How well do first-principles methods describe LiTaO3 (R-3c)?

### Lattice constant c
| source | value | notes |
|---|---|---|
| DFT-PBE | 13.81 Å | calculated |
| DFT-r2SCAN | 13.7 Å | calculated |
| DFT-PBEsol | 13.67 Å | calculated |
| DFT-HSE06 | 13.69 Å | calculated |
| measured | 13.763 Å | trigonal |

### Lattice constant a
| source | value | notes |
|---|---|---|
| DFT-HSE06 | 5.173 Å | calculated |
| DFT-r2SCAN | 5.187 Å | calculated |
| DFT-PBE | 5.224 Å | calculated |
| DFT (LDA) | 5.109 Å | calculated |
| DFT-PBEsol | 5.183 Å | calculated |
| measured | 5.22 Å | trigonal |